Computed values

crystal, space group, case, theory, remark, surface energy σ [J/m^2], experiment
HfIrCoIn(110) slab, F4̄3m, 9.0 Å film, LDA, doubtful: it includes the strain energy of another functional's geometry, 1.88, -
YCoGe2, Cmcm, "(100) surface, 8.2 Å film", r2SCAN, -, 1.44, -
CsCaMnCl₆(100) slab, C2, 6.9 Å film, PET-OMat-S (machine-learned potential), -, 0.10, -
Hf₅Ru₄In(110) slab, P4/mmm, 9.0 Å film, HSE06, doubtful: it includes the strain energy of another functional's geometry, 2.20, -
ScNi₄As₂(001) slab, P4₂/mnm, 5.6 Å film, PET-MAD-S 1.6 (machine-learned potential), -, 1.76, -
RhPt₂Pd₈(001) slab, C2/m, 11.8 Å film, PBEsol, -, 2.23, -
lanthanum cobalt oxyphosphide (LaCoPO), P4/nmm, "(100)-oriented surface, 3.9 Å film", LDA, doubtful: it includes the strain energy of another functional's geometry, 1.20, -
SrMgAu₂Zn₂(112̄0) slab, P3̄m1, 9.0 Å film, PET-OMAD-S (machine-learned potential), -, 0.90, -
Rh₄Co₅(100) slab, I4/mmm, 7.7 Å film, MACE-MPA-0 (machine-learned potential), -, 2.33, -
Ta2Co, I4/mcm, "(100) surface, 6.1 Å film", r2SCAN, -, 3.17, -
Pd₂Cu₇(0001) slab, P3̄1m, 12.5 Å film, PBEsol, -, 1.76, -
BaHOBr(010) slab, Pnma, 10.8 Å film, LDA, doubtful: it includes the strain energy of another functional's geometry, 0.42, -
Pb₂SSe(101) slab, I4₁/amd, 10.7 Å film, PET-OMat-S (machine-learned potential), -, 0.20, -
CsPbBiCl₆(112̄0) slab, P312, 14.6 Å film, r2SCAN, -, 0.14, -
WSnS₃Se(110) slab, Imm2, 15.3 Å film, r2SCAN, -, 0.27, -
LiCaBi, Pnma, "(100) surface, 11.5 Å film", HSEsol, doubtful: it includes the strain energy of another functional's geometry, 0.92, -
La₃In₂Ga(101̄0) slab, P3̄m1, 18.8 Å film, LDA, doubtful: it includes the strain energy of another functional's geometry, 1.01, -
YPtP(112̄0) slab, P6̄m2, 6.1 Å film, PBEsol, -, 1.59, -
CaZnGe(112̄0) slab, P6₃/mmc, 6.4 Å film, SevenNet-0 (machine-learned potential), -, 0.85, -
BeTlCl₃(110) slab, C2/m, 6.8 Å film, r2SCAN+rVV10, -, 0.22, -
SrCO3, Ama2, "(110) surface, 5.4 Å film", HSE06, -, 0.42, -
Ga₂S₂Te(010) slab, Cc, 10.4 Å film, PBEsol, -, 0.57, -
baddeleyite (zirconium dioxide), -, "(110)-oriented surface, 7.3 Å film", optB88-vdW, doubtful: it includes the strain energy of another functional's geometry, 1.55, "ZrO2 (monoclinic, P21/c): mean surface energy 3.4 J/m² (surface enthalpy, anhydrous surface, averaged over facets, calorimetry on nanoparticles)"
MgCd₂Hg₂S₅(100) slab, Imm2, 8.2 Å film, HSEsol, doubtful: it includes the strain energy of another functional's geometry, 0.40, -